Computed values

Si–O bond cleavage in SiF₃-OSi(OH)₃ (a cluster model of SiO₂) by F⁻ in aqueous solution (6 additional explicit H₂O, etchant at 1 mol L⁻¹, alternative pathway (associative) rather than the lowest found) was studied in ωB97M-V/C-PCM//B3LYP-D4 (remark: this method missed its lab check), where its maximum Gibbs energy rise from the reactants or any minimum to a later transition state at 25 °C equals 30.3 kJ mol⁻¹.
A C atom (bonded to 3 H and C) of intact adsorbed EtOH on fluorinated hexagonal (wurtzite) ZnO(10-10) with a surface F density of 11.9 nm⁻² (areal coverage of 0.75 per square nanometer) was studied in r2SCAN on r2SCAN+rVV10 geometries (remark: the surface is metastable, as it has a lower form), where its Q_Bader of C (ground state) equals 0.07 e, its Bader charge on C in the core-hole state, including the charge of the hole equals -1.12 e and its ΔN_Bader of the adsorbate (core-hole state minus ground state, overestimates charge transfer) equals 0.10.
Zn on Al's site near the interface of amorphous Al2O3 on amorphous InGa3Zn2O8 (0.2 Å into the amorphous InGa3Zn2O8 from interface 1, at a site bonded to 5 O) was studied in HSE06 hybrid DFT (remark: one site in one model; a metastable level; involves a charge at which the stack's own anions bond to each other; this method missed its lab check), where its (+1/0) charge transition level above the VBM of amorphous InGa₃Zn₂O₈ equals 1.27 eV, its E_C − E_t (+1/0, a-InGa₃Zn₂O₈) equals 1.59 eV, its (+1/0) charge transition level above the VBM of amorphous Al₂O₃ equals 1.01 eV and its E_C − E_t (+1/0, a-Al₂O₃) equals 4.42 eV.
the elementary step SiH₃N(CH₃)₂* → N(CH₃)₂* + SiH₃* on the Si-terminated tetragonal MoSi₂(112) slab bearing 8.1 Cl per nm² (supercell area of 1.24 nm²) was studied in RPBE//rev-vdW-DF2 (remark: the layer has a lower arrangement that the search missed; the surface itself rearranges; the layer rearranges into a higher form than its reference, and a lower one may exist; may include a further rebuilding of the surface), where its transition-state energy relative to the gas-phase reactant equals 4.79 eV.
Within PBE0-D3(BJ) on r2SCAN+rVV10 geometries, the reaction Mg-O + HF → Mg-F + H-O of one molecule with one Mg-O bond in amorphous CaMgSi2O6 (at one 1.92 Å bond picked as typical, with the attacked Mg bonded to 4 O, and the leaving O to 1 Si, 1 Mg and 1 Ca at angles of 128° and 133° to the bond) (remark: a learned potential made the glass; the molecule falls apart with no barrier; the attacked bond doesn't fully break) is found to have a calculated HOMO–LUMO gap of the product cell at Γ of 6.51 eV.
Within ωB97M-V//r2SCAN+rVV10, the reaction O-Sn(iPr)(NMe2)2* + H2O → O-Sn(iPr)(NMe2)(OH)* + HNMe2 (co-reactant's ligand exchange; following O-H* + Sn(iPr)(NMe2)3 → O-Sn(iPr)(NMe2)2* + HNMe2; the grafted Sn is bonded to one O of the surface) on bixbyite In₂O₃(111) with a bridging hydroxyl coverage of 3.4 OH/nm² (1.78 nm² supercell) (remark: not checked against measurements) is found to have an energy of adsorption before reaction, with negative values for bound states of -0.73 eV, a reaction energy from separated reactants to separated products of 0.30 eV, a reaction energy from separated reactants to separated products, best site found of -0.07 eV, a ΔE_rxn from the separated reactants to the adsorbed products, prior to desorption of -1.15 eV and an energy required to desorb the gaseous product of 1.45 eV.
Within HSE06 on r2SCAN geometries, an O atom (bonded to 3 In and 1 Ga; 3.47 Å from the defect) at interstitial H (charge -1; as H on metal; nearest metals In at 1.7 Å, Zn at 2.2 Å, Ga at 3.0 Å, In at 3.1 Å and In at 3.5 Å) in amorphous InGaZnO_x (In/Ga/Zn molar ratio 10/1/1) (remark: such values missed their lab check; a learned potential made the glass; usually not the lowest form at this charge; includes a lasting rearrangement of the glass) is found to have a ¹⁷O quadrupolar coupling constant C_Q of -1.93 MHz.
The reaction N(surface) + 3/2 Br2(g) → 3 Br(surface) + 1/2 N2(g) on initially clean β-Si₃N₄(10-10) with 1.5 N/nm² replaced by Br (3 Br per N) (1.32 nm² supercell) was studied in RPBE//r2SCAN+rVV10 (remark: not checked against measurements; a rebuilt layer, which a real surface needn't reach), where its mean energy change of the reaction on going from zero to this coverage equals -5.35 eV.